With DFT (r2SCAN), we obtain for the Zr-Cu pair (Zr$_\text{Si}$–Cu$_\text{i}$) in quartz (SiO$_{2}$) (#154) (lowest-energy configuration for each charge state) (remark: not checked against measurements) a relaxation volume ΔV$_{rel}$ of the +1 charge state, Fermi energy at the valence band edge of 27.1 Å^3, an Ω$_{rel}$ for q = +1 with E$_{F}$ at the conduction-band minimum of 42.1 Å^3, a biaxial strain coefficient of the formation energy ((001) plane, tensile strain positive) in charge state +1, Fermi energy at the valence-band maximum of -122 meV/%, a dE_f/dε for uniaxial stress ∥ [100] (ε > 0 in tension, q = +1, E$_{F}$ = E$_{VBM}$, min. over orientations) of -83 meV/% and an upper limit over orientations of the formation energy vs. tensile strain slope, uniaxial stress along [100], charge +1, Fermi energy at the valence band edge of 14 meV/%.